Formula & Symmetry & Case & Method & Remark & Result \\
\hline
C$_2$SiTi$_3$ & P6$_3$/mmc & molybdenum substituting for silicon (Mo$_{\mathrm{Si}}$) & PBEsol on r²SCAN geometries & not checked against measurements & defect formation energy of dissolved Mo, chemical potentials fixed by bulk Mo and bulk Si 2.06 eV \\
NTi & Fm-3m & beryllium interstitial (Be$_{\mathrm{i}}$) & r²SCAN & not checked against measurements & E$_{sol}$(Be) vs. bulk Be 4.03 eV \\
NbSi$_2$ & P6$_2$22 & chromium substituting for niobium (Cr$_{\mathrm{Nb}}$) & optB86b-vdW on r²SCAN geometries & not checked against measurements & defect formation energy of dissolved Cr, chemical potentials fixed by bulk Cr and bulk Nb 1.31 eV \\
MoP & P-6m2 & sodium interstitial (Na$_{\mathrm{i}}$) & r²SCAN & not checked against measurements & E$_{sol}$(Na) vs. bulk Na 7.51 eV \\
N$_3$Nb$_4$ & I4/mmm & chromium substituting for niobium (Cr$_{\mathrm{Nb}}$), most favorable crystallographically distinct site & RPBE on r²SCAN geometries & not checked against measurements & defect formation energy of dissolved Cr, chemical potentials fixed by bulk Cr and bulk Nb 1.34 eV \\
TaSi2 & P6222 & Fe on Si's site & optB86b-vdW on r²SCAN geometries & not checked against measurements & defect formation energy of dissolved Fe, chemical potentials fixed by bulk Fe and bulk Si 1.14 eV \\
Ni interstitial in a-Y$_2$Si$_2$O$_7$ & - & net charge -1, Fermi energy at midgap, cell average over ground-state sites & r²SCAN+rVV10 on r²SCAN geometries & not checked against measurements; a learned potential made the glass & E$_{sol}$ vs. bulk Ni 2.96 eV; solution energy relative to an isolated Ni atom -1.88 eV \\
Hf & P6$_3$/mmc & magnesium on a lattice site (Mg$_{\mathrm{Hf}}$) & RPBE on r²SCAN geometries & not checked against measurements & E$_{sol}$(Mg) vs. bulk Mg 0.25 eV \\
Ni$_3$Si & Pm-3m & cadmium substituting for nickel (Cd$_{\mathrm{Ni}}$), chemical potentials bounded by the elemental phases or spontaneous vacancy formation, competing compounds not considered & PBEsol on r²SCAN geometries & not checked against measurements & dissolution energy of Cd from bulk Cd (Ni-rich) 2.05 eV; dissolution energy of Cd from bulk Cd (Si-rich) 1.34 eV \\
Ni interstitial in a-GeSe & - & net charge +3, Fermi energy at midgap, cell average over ground-state sites & DD-PBE0 on r²SCAN geometries & not checked against measurements; a learned potential made the glass; an electronic state is unsure; charge or spin leaves the guest in some cells & solution energy relative to an isolated Ni atom -3.28 eV \\
AlMo$_3$ & Pm-3n & cadmium substituting for aluminum (Cd$_{\mathrm{Al}}$) & RPBE on r²SCAN geometries & not checked against measurements & defect formation energy of dissolved Cd, chemical potentials fixed by bulk Cd and bulk Al 2.40 eV \\
CW$_2$ & P-31m & cadmium interstitial (Cd$_{\mathrm{i}}$) & r²SCAN & not checked against measurements & E$_{sol}$(Cd) vs. bulk Cd 7.25 eV \\
Ta & P42/mnm & interstitial H, most stable site, H taken from H2 gas & PBEsol on rescaled r²SCAN geometries & - & solution energy E$_{sol}$ excluding zero-point energy -0.72 eV; impurity solution energy after r2SCAN zero-point correction -0.62 eV \\
CMo$_2$ & Pbcn & niobium interstitial (Nb$_{\mathrm{i}}$) & RPBE on r²SCAN geometries & not checked against measurements; it pushes an atom of Mo off its site & E$_{sol}$(Nb) vs. bulk Nb 5.03 eV \\
Zr interstitial in a-W$_{36}$Si$_{14}$N$_{50}$ & - & relaxation started from the biggest holes in the network, averaged over sites & r²SCAN & not checked against measurements; a learned potential made the glass & E$_{sol}$ vs. bulk Zr -2.46 eV \\
Ni3Al & Pm-3m & I trapped at a vacancy of Al, I next to 12 Ni, including the vacancy's formation, I taken from HI with release of H2, removed Al referred to the pure element & r²SCAN+rVV10 on rescaled r²SCAN geometries & not checked against measurements; run without spin, though r2SCAN would give the crystal moments & solution energy E$_{sol}$ excluding zero-point energy 3.66 eV; impurity solution energy after r2SCAN zero-point correction 3.68 eV \\
IrO2 & P42/mnm & Zn on Ir's site, rich limits set by the pure elements or spontaneous vacancies, ignoring other compounds & optB86b-vdW on r²SCAN geometries & not checked against measurements & dissolution energy of Zn from bulk Zn (Ir-rich) -1.03 eV; dissolution energy of Zn from bulk Zn (O-rich) -3.87 eV \\
N$_5$Ta$_4$ & I4/m & niobium substituting for tantalum (Nb$_{\mathrm{Ta}}$) & RPBE on r²SCAN geometries & not checked against measurements & defect formation energy of dissolved Nb, chemical potentials fixed by bulk Nb and bulk Ta -0.01 eV \\
Ni2Al3 & P-3m1 & Br trapped at a vacancy of Ni, Br next to 7 Al, including the vacancy's formation, Br taken from Br2 gas, removed Ni referred to the pure element & RPBE on rescaled r²SCAN geometries & not checked against measurements & solution energy E$_{sol}$ excluding zero-point energy 3.89 eV; impurity solution energy after r2SCAN zero-point correction 3.91 eV \\
RhSi & Pnma & zirconium substituting for rhodium (Zr$_{\mathrm{Rh}}$), chemical potentials bounded by the elemental phases or spontaneous vacancy formation, competing compounds not considered & RPBE on r²SCAN geometries & not checked against measurements; may not be converged with the cell's size & dissolution energy of Zr from bulk Zr (Rh-rich) 1.54 eV; dissolution energy of Zr from bulk Zr (Si-rich) -0.04 eV \\
Ti_i in a-SiCN:H ([H] = 21 at.%) & - & net charge +4, Fermi energy at midgap, cell average over ground-state sites & DD-PBE0 on r²SCAN geometries & not checked against measurements; the glass is a bond-switching model; the guest binds to a flaw of the glass in some cells; the glass settled further in some cells & solution energy relative to an isolated Ti atom -1.20 eV \\
RuTi & Pm-3m & lithium substituting for ruthenium (Li$_{\mathrm{Ru}}$) & RPBE on r²SCAN geometries & not checked against measurements & defect formation energy of dissolved Li, chemical potentials fixed by bulk Li and bulk Ru 1.78 eV \\
Pd$_2$Si & P-62m & ruthenium substituting for silicon (Ru$_{\mathrm{Si}}$), most favorable crystallographically distinct site & optB86b-vdW on r²SCAN geometries & not checked against measurements & defect formation energy of dissolved Ru, chemical potentials fixed by bulk Ru and bulk Si 3.69 eV \\
TaN & P-6m2 & Pd on Ta's site & PBEsol on r²SCAN geometries & not checked against measurements & defect formation energy of dissolved Pd, chemical potentials fixed by bulk Pd and bulk Ta 3.92 eV \\